LiMnO2 (lithium manganese(III) oxide) (space group No. 14)
functional: HSE
theoretical least direct gap: 3.15 eV